With PET-MAD-S 1.6 (machine-learned potential), we obtain for the neutral point defect V_Re in Ir2ReNbTi4 (R-3m, No. 166) (32-atom supercell, referenced to the pure elements) a formation energy of 1.7 eV.
Calculations on the neutral point defect V_O (4-fold site) in ferroelectric orthorhombic zirconia (zirconium-rich, 24 atoms/cell) with optB88-vdW (remark: doubtful: it includes the strain energy of another functional's geometry) yield a formation energy of 0.7 eV.
Calculations on the neutral point defect V_Sc (8-fold site) in Sc5Si3 (P63/mcm, No. 193) (scandium-rich, 32 atoms/cell) with PET-OMat-S (machine-learned potential) yield a formation energy of 2.6 eV.
With PET-OMAD-S (machine-learned potential), we obtain for a neutral Si-on-Ta antisite in Ta2Si (I4/mcm) (24-atom cell, Si-rich) a formation energy of 0.9 eV.
With PBE, we obtain for a neutral Te interstitial in HfTe2 (P-3m1) (27-atom cell, Hf-rich) (remark: doubtful: it includes the strain energy of another functional's geometry) a formation energy of 5.4 eV.
With LAK, we obtain for the neutral point defect V_O (site 3 of 3) in Fe4O3F5 (Amm2, No. 38) (24-atom supercell, referenced to the pure elements) (remark: doubtful: it includes the strain energy of another functional's geometry) a formation energy of 4.3 eV.
With PBEsol, we obtain for a neutral H interstitial in In4P3Sb (I-42m) (32-atom cell, from the pure elements) a formation energy of 1.3 eV.
Calculations on the neutral point defect Se_Mo (site 4 of 4) in Mo4S5Se3 (P3m1, No. 156) (36-atom supercell, referenced to the pure elements) with PBEsol (remark: doubtful: it includes the strain energy of another functional's geometry) yield a formation energy of 5.5 eV.